First-principles data

formula	symmetry	system	method	remark	result
BuSH adsorbed on bare Rh(111)	-	molecular adsorption, coverage 1.01 nm⁻²	r2SCAN+rVV10	at best metastable, as a reacted form is lower in r2SCAN+rVV10	net atoms-in-molecules (Bader) charge on the adsorbate 0.11 e; ΔΦ_ads -1.33 eV
Sn_S in free-standing monolayer 1T-SnS2	-	-	dielectric-dependent range-separated hybrid r2SCAN	such values missed their lab check	transition level ε(0/−1) measured from the VBM 3.05 eV; transition level ε(0/−1) measured down from the CBM 0.54 eV; ε(0/-1) − E_vac -4.98 eV; transition level ε(−1/−2) measured from the VBM 3.48 eV; transition level ε(−1/−2) measured down from the CBM 0.11 eV; ε(-1/-2) − E_vac -4.55 eV
gas-phase reaction BHF2 → BHF + F	-	-	a collision-limit estimate on CCSD(T)//PBE0-D3(BJ)	not checked against measurements	maximum possible log10 k∞ at 200 °C, k∞ in s⁻¹ -61.9; maximum possible log10 k∞ at 300 °C, k∞ in s⁻¹ -48.0; maximum possible log10 k∞ at 400 °C, k∞ in s⁻¹ -38.3
ZnTe	F-43m	inclusion of four hexagonally stacked layers on (111), both faces together	PBEsol on r2SCAN geometries	not checked against measurements	planar fault energy 44.8 mJ/m²
a-Al2O3 (7.2 OH/nm²)	-	HfCl4 adsorbed on a full inhibitor layer of acetylacetone (enol) (bound by Hacac + OH* → C5H7O2* + H2O; 3.6 per nm²), supercell area 1.11 nm², p_gas = 10 Pa	transition-state theory on rev-vdW-DF2//r2SCAN+rVV10	not checked against measurements; one patch of a glass that a learned potential made; the slab has a lower form; with estimated vibrations	log10 of the equilibrium fractional coverage by the intact molecule at 250 °C, ignoring reactions -0.3
gas-phase dissociative electron attachment e⁻ + MgH(OMe) → MgH + OCH3⁻	-	-	r2SCAN-D4//ωB97X-D3(BJ)	not checked against measurements	thermochemical threshold Eth(0 K) 2.48 eV
formation of the B(OH)2⁺/Cl⁻ ion pair in electron collisions with free BCl(OH)2 molecules	-	-	B2GP-PLYP-D3(BJ)//ωB97X-D3(BJ)	not checked against measurements	thermochemical threshold Eth(0 K) 8.37 eV
F_i in an m-HfO2(010) stack with TiN(001) electrodes on both sides	-	inside the monoclinic HfO2 film, 9.2 Å off the outer plane of electrode atoms at interface no. 1, 9.4×10¹³ defects per square centimeter	LAK	one site in one model; the defect moves or rebonds away from this site; includes a wider rearrangement of the stack; only one void was searched; not checked against measurements	E_f(EF,electrode) relative to molecular F2 -3.53 eV
Al5W	P6322	0.2 at.% excess Al	PBEsol + dilute-defect thermodynamics	the same calculation in r2SCAN missed its lab check on diffusion in compounds	Q_eff (Al vacancy, ∥ c, 300 °C), formation plus migration 2.43 eV; Ea = E_f + Em for diffusion along [001] mediated by Al antisite-vacancy pairs at 300 °C, effective value 4.99 eV; effective activation energy of Al interstitial diffusion along the c axis at 300 °C (formation + migration) 4.36 eV
CoSi2 (cobalt disilicide)	Fm-3m	random distribution of C on the Si sublattice, c = 2.9/100 per lattice site, or 4% relative to Si sites only	LDA on PBEsol geometries	many defects may have changed form on relaxing	Fermi-level DOS per atom 0.32 states/(eV atom)
HfSiO4	I41/amd	P on Si's site, charge 0, spin 1/2, about C2 symmetry, nucleus: O with 1 P at 1.60 Å and 2 Hf at 2.22 to 2.30 Å, 1.6 Å from the atom with the most spin, mean of 2 alike	HSE06	this charge is never the stable one	oxygen-17 hyperfine interaction tensor eigenvalue closest to zero -14.3 MHz; intermediate-magnitude principal value of the ¹⁷O hyperfine tensor -14.7 MHz; principal component of A(¹⁷O) with the largest absolute value -27.0 MHz; A_iso^core(¹⁷O) 2.56 MHz
α-quartz SiO2(0001) with a geminal silanol density of 9.7 nm⁻²	-	Al atom (bonded to O and 2 C, and to O of the surface) of intact adsorbed AlMe2(OiPr), coverage = 0.70/nm2	r2SCAN on r2SCAN+rVV10 geometries	-	initial-state Bader charge of Al (no core hole) 2.36 e; Bader charge on core-ionised Al, counting the hole's positive charge 2.57 e; core-hole-induced increase in the adsorbate's Bader electron count (overestimates CT) 0.13
a free-standing (101) film of 3 cation layers cut from polar orthorhombic (Pca21) Hf0.5Zr0.5O2	-	polar axis c, Hf and Zr in alternate planes, bare, faces named by its polarization as cut	HSE06 on r2SCAN+rVV10 geometries	not checked against measurements	parent bulk phase energy with the monoclinic (P21/c) bulk set to zero 66.5 meV per cation
m-zirconia	-	point defect Mn_{Zr}	DD-RSH-CAM	this method missed its lab check on levels	photoluminescence linewidth at room temperature for recombination of a conduction-band electron with the defect in charge state -1 0.87 eV
amorphous mixed oxide of indium, gallium and zinc in the atomic proportions 2:1:2	-	14 Ga atoms, pristine, quenched model 4	HSE06 on r2SCAN geometries	such values missed their lab check; a learned potential made the glass	mean abs(C_Q) of Ga-71 over all sites 16.5 MHz; mean absolute ⁷¹Ga C_Q of the 10 GaO4 sites 16.5 MHz; mean absolute ⁷¹Ga C_Q of the 3 GaO5 sites 17.5 MHz
SiC (silicon carbide)	F-43m	(111) cleavage, cleavage between adjacent Si and C planes spaced 1.89 Å apart	r2SCAN	-	unrelaxed separation energy at an opening displacement of 1.05 Å 4.997 J/m²; unrelaxed separation energy at an opening displacement of 1.4 Å 6.253 J/m²; unrelaxed separation energy at an opening displacement of 1.9 Å 6.999 J/m²; unrelaxed separation energy at an opening displacement of 2.6 Å 7.339 J/m²; unrelaxed separation energy at an opening displacement of 3.6 Å 7.457 J/m²
GaN:Si (P63mc, [Si] = 1.2×10²¹ cm⁻³, 2.78% of Ga sites)	-	without spin-orbit coupling, periodic arrangement of neutral dopant atoms, undoped bulk r2SCAN cell dimensions	r2SCAN	not checked against measurements	Fermi level position above the CBM (pristine host, same electron density, compensating jellium) 1.343 eV
amorphous Al2O3 between TiN(001) electrodes	-	O atom (bonded to 3 Al at 1.74 to 1.82 Å; 3.9 Å into the amorphous Al2O3 from the electrode's outer plane) in a stack	PBEsol ΔSCF on r2SCAN geometries	atoms' shifts narrowly missed their lab check; one small model of the interface; the stack has a lower, rebuilt form; the oxide's binding energies are probably too high	O 1s XPS peak position in binding energy (EF = 0, calibrated to one measured peak) 532.59 eV
(Mg, Zr)-codoped w-AlN with Mg on 16.7% and Zr on 16.7% of cation sites	-	(0001) epitaxial film, +3% biaxial strain, alloy modeled by one Al32Mg8Zr8N48 SQS	r2SCAN	not checked against measurements	a lattice parameter 3.344 Å; c-axis lattice constant 4.877 Å
clean W(110) surface	-	reaction [C5H14NSi]* + Mo(NtBu)2(NMe2)2 → NMe2* + [C5H14NSi]Mo(NtBu)2(NMe2)* (Mo(NtBu)2(NMe2)2 = bis(tert-butylimido)bis(dimethylamido)molybdenum) at a full inhibitor layer of (dimethylamino)trimethylsilane (bound by SiMe3(NMe2) → SiC5H14N* + ½ H2; 2.0 per nm²), 1.48 nm² supercell	optB88-vdW//r2SCAN+rVV10	not checked against measurements	saddle-point energy relative to the isolated reactants 1.31 eV; ΔE, separated reactants → adsorbed products -0.19 eV
interstitial H in amorphous In-Ga oxide (In:Ga = 1:5)	-	180-atom sample no. 4, Fermi level at the conduction band minimum, against ½H2	HSE06	a learned potential made the glass; not checked against measurements; includes a lasting rearrangement of the glass	formation energy E_f at the most favorable site for OH with two neighboring trapped electrons at charge -1 -0.18 eV
charge-compensated wurtzite AlN with 2.08% of the cation sites and 2.08% of the N sites vacant	-	Al47N47 cell relaxed to zero stress, spatially uniform P reversal passing through the layered hexagonal configuration	r2SCAN+rVV10	not checked against measurements	ferroelectric switching energy barrier 172.6 meV per formula unit; energy difference between the reversed and initial states at fixed dopant positions -0.1 meV per formula unit
GaN	P63mc	ordered alloy with In on 1 of 2 Ga sites, wurtzite structure, neutral GaInN2 cell of symmetry P3m1, In fills whole (0001) planes, in shear on (10-10) along [-12-10], other stresses relaxed	r2SCAN	not checked against measurements; earlier instabilities weren't tested	ideal shear strength (first maximum of the true stress) 12.3 GPa; critical engineering shear strain at the stress peak 24.5 %; change in ideal shear strength relative to the pure host -40.3 %
otherwise hydrogen-terminated Si(110) surface	-	reaction PH2C(CH3)3(g) → PH2* + C(CH3)3* (dissociative adsorption) at two bonded surface atoms (bare Si and bare Si), 1.25 nm² surface cell	rev-vdW-DF2//r2SCAN+rVV10	not checked against measurements	energy of the product relative to the separated reactants -1.81 eV
SiMe3F adsorbed on bare TiN(100)	-	molecular adsorption, coverage 0.86 nm⁻²	rev-vdW-DF2	the same calculation in r2SCAN+rVV10 missed its lab check	E_slab+ads − E_slab − E_ads,free -0.61 eV
gaseous InMe2(SiH3)	-	name: dimethyl(silyl)indium	binary-encounter-Bethe (BEB) theory on Hartree-Fock orbitals with an ωB97M-V threshold	not checked against measurements	total EI cross section (70 eV) 14.7 Å²; total EI cross section (100 eV) 14.1 Å²; total EI cross section (200 eV) 11.0 Å²; total EI cross section (500 eV) 6.45 Å²; total EI cross section (1000 eV) 3.92 Å²
amorphous In-Ga-Zn oxide (In:Ga:Zn = 10:1:1)	-	Zn atom (bonded to 4 O; 3.76 Å from the defect) at an O vacancy (charge +2; the missing O was bonded to 2 In and 1 Ga; nearest metals In at 2.0 Å, In at 2.2 Å, Ga at 2.3 Å, In at 3.6 Å and Zn at 3.8 Å)	r2SCAN	not checked against measurements; a learned potential made the glass; includes a lasting rearrangement of the glass; without the cell's charged background, about 0.2 eV higher per unit of positive charge; with the core hole its sign may differ	initial-state contribution to the Zn 1s binding energy shift from the average over Zn atoms in the defect-free film -0.23 eV; initial-state contribution to the Zn 1s binding energy shift, referenced to the same atom with no defect present 0.00 eV
F⁺ fragment ion production via e⁻ + IrF2 → IrF + F⁺ + 2e⁻ in the gas phase	-	-	CCSD(T)//ωB97X-D3(BJ)	not checked against measurements	thermochemical threshold Eth(0 K) 22.20 eV
(0001)-oriented β-Si3N4 with surface concentrations of 6.0 × 10¹⁴ NH2/cm² and 6.0 × 10¹⁴ NH/cm²	-	N atom (in C2H11AlHfN3; bonded to 2 H, Al and Hf) of the adsorbed product of the step Hf-N-H* + AlMe3 → Hf-N-AlMe2* + CH4 (earlier: HfCl4 binds at N-H and loses Cl as HCl, then NH3 replaces the grafted group's Cl with NH2, releasing HCl (three times)), coverage = 0.67/nm2	r2SCAN+rVV10	the product may have lower forms	N–H bond length 1.01 Å; N–Al bond length 1.97 Å; N–Hf bond length 2.31 Å; height along the surface normal, measured from the adsorbate-free slab's topmost heavy atom 2.6 Å
SiO2 on (1-100) 4H-SiC	-	interstitial H (charge +1; 0.5 Å into the amorphous SiO2 from the interface; nearest its centre are H at 0.0 Å, O at 1.0 Å and O at 1.5 Å) in a stack	PBEsol on HSE06 geometries	atoms' shifts narrowly missed their lab check; one small model of the interface	initial-state shift in the 1s binding energy of one carbon atom caused by the defect centered 3.3 Å away 0.53 eV; initial-state shift in the 1s binding energy of one oxygen atom caused by the defect centered 3.3 Å away 0.63 eV; initial-state shift in the 1s binding energy of one carbon atom caused by the defect centered 3.4 Å away 0.74 eV; initial-state shift in the 1s binding energy of one oxygen atom caused by the defect centered 3.5 Å away 0.85 eV
gas-phase reaction AlEt2Cl + NH3 → AlEtCl(NH2) + C2H6	-	-	transition-state theory on ωB97M-V//PBE0-D3(BJ)	not checked against measurements; the barrier from the reactants' complex may be much higher	log10(k′/s⁻¹), with k′ the pseudo-first-order rate constant at 100 Pa co-reactant and 200 °C 0.4; log10(k′/s⁻¹), with k′ the pseudo-first-order rate constant at 100 Pa co-reactant and 300 °C 0.7; log10(k′/s⁻¹), with k′ the pseudo-first-order rate constant at 100 Pa co-reactant and 400 °C 1.0
CH3C(O)NCH adsorbed on Ir(111)	-	-	rev-vdW-DF2	-	nearest-neighbour C_ads–Ir_surf distance 2.01 Å; nearest-neighbour N_ads–Ir_surf distance 2.09 Å; nearest-neighbour O_ads–Ir_surf distance 2.15 Å; max. C-H bond length (adsorbate) 1.10 Å; max. C-N bond length (adsorbate) 1.40 Å; internal C-C bond length of the adsorbate 1.49 Å